DFT results

When ZrV₄Hf (F4̄3m, cubic) is calculated with PBEsol, the calculated VBM–CBM gap is 0.0 eV. When Li₂GeO₃ (P2₁2₁2₁, orthorhombic) is calculated with PBEsol, the Debye temperature derived from elastic moduli is 430.1 K. When AgAlCl₃Br (P1, triclinic) (on the lattice of AgGaCl3Br) is calculated with HSE06, the calculated VBM–CBM gap is 4.9 eV. When SrAuZnGa₂ (I4̄m2, tetragonal) is calculated with PBEsol, the (ρλ)_ab is 11.41 10⁻¹⁶ Ω m², the ρ0 × λ (∥ c) is 12.31 10⁻¹⁶ Ω m², the Poisson's ratio (Hill) is 0.337, the aggregate compressional wave velocity VP is 3.562 km/s, the isotropic aggregate VS is 1.765 km/s and the Debye temperature derived from elastic moduli is 216.2 K.